Al4NiPtIr2 (space group Pm, monoclinic) by PBEsol => mean distance from the Al site to its 8 nearest neighbours 2.592 Å